First-principles data

* BN (No. 216), boron-site vanadium, S = 3/2 center, net charge -1, symmetry ~C3v: r2SCAN on HSE06 geometries net spin on all the B atoms 0.52 electrons, net spin on all the N atoms 0.36 electrons, net spin on all the V atoms 2.13 electrons